DFT results

hexagonal La2O3, Si-for-La substitution (SiLa), charge 0, spin 1/2, about Cs symmetry, nucleus: La with 7 O at 2.35 to 2.74 Å, 8.64 Å from the atom with the most spin
functional: DFT-HSE06
remark: hardly checked against measurements for such a metal; this charge is never the stable one; probably depends on the cell's size; the orbital term is left out, and may be large; the isotropic part lacks core polarization
principal ¹³⁹La hyperfine value (smallest in size): 12.0 MHz
principal ¹³⁹La hyperfine value (middle in size): 12.5 MHz
principal ¹³⁹La hyperfine value (largest in size): 12.9 MHz

ordered Hf0.5Zr0.5O2 (space group Pc, no. 7), La–Sr complex (LaZr–SrHf), polar orthorhombic phase, Hf and Zr in alternate (001) planes, charge 0, spin 1/2, about C1 symmetry, nucleus: La with 8 O at 2.20 to 2.91 Å, part of the defect, 4.7 Å from the atom with the most spin
functional: DFT-HSE06
remark: the defect's images may have set the spin's place; the isotropic part lacks core polarization
principal ¹³⁹La hyperfine value (smallest in size): 7.30 MHz
principal ¹³⁹La hyperfine value (middle in size): 7.78 MHz
principal ¹³⁹La hyperfine value (largest in size): 44.4 MHz

alpha-Al2O3 (space group R-3c), La on Al's site next to Y on Al's site, charge +2, spin 1, about C1 symmetry, nucleus: La with 10 O at 2.14 to 2.97 Å, part of the defect, 4.21 Å from the atom with the most spin
functional: DFT-HSE06
remark: the isotropic part lacks core polarization
principal ¹³⁹La hyperfine value (smallest in size): 44.3 MHz
principal ¹³⁹La hyperfine value (middle in size): 68.3 MHz
principal ¹³⁹La hyperfine value (largest in size): 128 MHz

monoclinic ZrO2 (space group P21/c), La on Zr's site next to interstitial H, charge +1, spin 1/2, about C1 symmetry, nucleus: La with 7 O at 2.29 to 2.45 Å and 1 H at 2.86 Å, part of the defect, 2.35 Å from the atom with the most spin
functional: DFT-HSE06
remark: a lower, rearranged state exists; the isotropic part lacks core polarization
principal ¹³⁹La hyperfine value (smallest in size): 82.3 MHz
principal ¹³⁹La hyperfine value (middle in size): 82.9 MHz
principal ¹³⁹La hyperfine value (largest in size): 202 MHz